Computed values

compound  case  method  remark  binding energy (positive if bound) relative to a free H atom (charge +1 before and after) [eV]  binding energy (positive if bound) relative to a free H atom (charge 0 before and after) [eV]  binding energy (positive if bound) relative to a free H atom (charge -1 before and after) [eV]  binding energy (positive if bound) relative to a free H atom (charge -2 before and after) [eV]  binding energy (positive if bound) relative to a free H atom (Fermi level at the VBM of Si0.75Ge0.25) [eV]  binding energy (positive if bound) relative to a free H atom (Fermi level at mid-gap of Si0.75Ge0.25) [eV]
Au on Si's site with added H near the interface of SiO2 on Si0.75Ge0.25(001) strained to Si  3.6 Å deep in Si0.75Ge0.25, measured from interface 1  HISS  one site in one model; not checked against measurements  2.03  1.99  1.92  2.36  1.99  1.92